Computed values

Calculations on Nb2WReS8 (Amm2) with SG4 (remark: doubtful: it includes the strain energy of another functional's geometry) yield an E − E(Pmm2 order, 0% unlike pairs) of -66.08 meV atom⁻¹.